At the r²SCAN-D4//PBE0-D3(BJ) level, the gas-phase reaction CCl2 → CCl + Cl shows a bond dissociation enthalpy, ΔH_298 of 328.6 kJ mol⁻¹.